Computed values

HSE06 predicts that monoclinic Sn2CeNaBr8 (space group P2/m, monoclinic) has a size of the largest magnetic moment inside any cerium atomic sphere of 0.99 Bohr magnetons.